Within r²SCAN, Cd2LaRh (Cmcm) is found to have a DOS within ~0.2 eV of EF of 0.535 states/eV per atom.

Ge3Si3N8 (C2) was studied in HSE, where its effective mass of electrons equals 0.39 m_0.